{"formula": "acac-release step SiH3OC(CH3)(CHC(CH3)(O))* ⟶ acac* + SiH3* at the Ru(10-11) surface", "case": "acac: acetylacetonate", "xc": "harmonic transition-state theory on r2SCAN+rVV10//rev-vdW-DF2", "remark": "the same calculation in rev-vdW-DF2 missed its lab check on barriers; a lower, chelated state may have been missed; the path may rise further; it probably has a faster way to split; only an estimate, as no saddle converged", "decadic logarithm of the forward rate coefficient in s⁻¹ at 200 °C": 11.8, "decadic logarithm of the forward rate coefficient in s⁻¹ at 300 °C": 12.0, "decadic logarithm of the forward rate coefficient in s⁻¹ at 400 °C": 12.1}
{"formula": "elementary step RhCl(PF3)2* → RhCl(PF3)* + PF3* on Rh(211) at an Si precoverage of 4.5 nm⁻²", "case": "surface cell area 1.78 nm²", "xc": "harmonic transition-state theory on rev-vdW-DF2", "remark": "this method missed its lab check on clean surfaces' barriers; a bond is so stretched that an adsorbate may be little more than its pieces; it may split as it lands; no saddle, as the path falls straight to the products; may be too fast, as any rise to the separated fragments isn't counted; further bonds break past the saddle", "decadic logarithm of the forward rate coefficient in s⁻¹ at 200 °C": 12.5, "decadic logarithm of the forward rate coefficient in s⁻¹ at 300 °C": 12.5, "decadic logarithm of the forward rate coefficient in s⁻¹ at 400 °C": 12.5}
{"formula": "the reaction Ir(EtCp)(cod)* → Ir(EtCp)* + cod* on Ir(211) precovered with 7.7 O per nm²", "case": "1.82 nm² cell, cod: 1,5-cyclooctadiene", "xc": "harmonic transition-state theory on r2SCAN+rVV10//rev-vdW-DF2", "remark": "the same calculation in rev-vdW-DF2 missed its lab check on clean surfaces' barriers; may be too fast, as any rise to the separated fragments isn't counted", "decadic logarithm of the forward rate coefficient in s⁻¹ at 200 °C": 0.5, "decadic logarithm of the forward rate coefficient in s⁻¹ at 300 °C": 2.9, "decadic logarithm of the forward rate coefficient in s⁻¹ at 400 °C": 4.6}